Task: estimate the HISS result for missing O atom with F added, near the boundary of amorphous La2O3 on amorphous SiO2 (distance from interface 1 into the amorphous SiO2: 0.3 Å) (remark: one site in one model; includes a wider rearrangement of the stack; its depth differs with its charge; not checked against measurements).
Answer: dissociation energy for release of a free F atom, EF = E_CBM of a-La2O3 6.67 eV

Task: estimate the HISS result for a V_O–F complex near the Si(001)/Si4O5N2 interface (distance from interface 1 into the amorphous Si4O5N2: 0.6 Å) (remark: one site in one model; not checked against measurements).
Answer: energy released on binding a free F atom, with the defect in charge state +1 both before and after 6.97 eV, energy released on binding a free F atom, with the defect in charge state 0 both before and after 5.99 eV, energy released on binding a free F atom, with the defect in charge state -1 both before and after 6.88 eV, energy gained on binding a free fluorine atom when the Fermi level lies at the valence band maximum of silicon 6.62 eV, binding energy relative to an isolated F atom with the Fermi level at Si midgap (positive = bound) 5.99 eV and binding energy referenced to a single F atom in vacuum (n-type limit with EF at the Si CBM, positive for exothermic binding) 6.51 eV